First-principles data

compound, space group, case, method, result, expt.
Ca₃MgSr₂Ba₆, No. 44, under uniaxial strain of -0.75% in the [100] direction, DFT-r2SCAN, length of lattice vector a 6.590 Å; b-axis lattice constant 19.98 Å; c-axis length 9.564 Å; crystal density 3.016 g/cm³; avg. NN distance rNN 3.952 Å; minimum first-shell coordination distance d_min of Mg 3.836 Å, -
MgS (magnesium sulfide), No. 160, -, DFT-r2SCAN, length of lattice vector a 4.019 Å; c-axis length 29.19 Å; crystal density 2.063 g/cm³; avg. NN distance rNN 2.450 Å, "MgS (cubic, Fm-3m): density 2.68 g/cm³ (theoretical density)"
MnAgZnIn, P4mm, -0.75% uniaxial strain along [110], DFT-r2SCAN, length of lattice vector a 3.087 Å; c-axis length 7.082 Å; crystal density 8.443 g/cm³; avg. NN distance rNN 2.717 Å; minimum first-shell coordination distance d_min of Ag 2.719 Å; distance from Ag to its farthest first-shell neighbor 3.121 Å, -
Bi₂CaO₄, No. 12, -, DFT-r2SCAN, length of lattice vector a 11.24 Å; b-axis lattice constant 3.519 Å; c-axis length 6.652 Å; crystal density 7.148 g/cm³; avg. NN distance rNN 2.187 Å; β (conventional cell) 112.8 °, -
MgPb₂SSe₂, No. 44, under uniaxial strain of +0.75% in the [100] direction, DFT-r2SCAN, length of lattice vector a 4.122 Å; b-axis lattice constant 5.953 Å; c-axis length 12.56 Å; crystal density 6.771 g/cm³; avg. NN distance rNN 2.841 Å; minimum first-shell coordination distance d_min of S 2.660 Å, -
Pt₃Ir₆ZrHf₂, No. 12, biaxially strained by +1.5% in the (001) plane, DFT-r2SCAN, length of lattice vector a 9.790 Å; b-axis lattice constant 5.724 Å; c-axis length 6.810 Å; crystal density 19.03 g/cm³; avg. NN distance rNN 2.789 Å; minimum first-shell coordination distance d_min of Zr 2.799 Å, -
Cu₂AgAsS₄, No. 31, -, DFT-PBEsol, length of lattice vector a 7.619 Å; b-axis lattice constant 6.404 Å; c-axis length 6.209 Å; crystal density 4.803 g/cm³; avg. NN distance rNN 2.274 Å, -
SrZn5, P6/mmm, -, DFT-r2SCAN, length of lattice vector a 5.477 Å; c-axis length 4.199 Å; crystal density 6.311 g/cm³; avg. NN distance rNN 2.717 Å; avg. distance from Zn to its 6 NNs 2.650 Å, "a = 5.549, c = 4.283 Å (D2d)"